[HSE03] Mn2Gd2Si5Ge (Amm2) (remark: doubtful): volume = 17.8 Å3/atom
[HSE06] RuHfC (P-62m) (remark: doubtful: it includes the strain energy of another functional's geometry): formation enthalpy = -0.41 eV per atom
[r²SCAN] Mo2VTa (Cmmm): electron-phonon coupling parameter = 0.422, electron mean free path at 300 K = 8.976 nm
[AM05] ordered AlP0.8As0.2 (I-4m2), -3.6% strain applied along the [100] axis: calculated E_g = 1.07 eV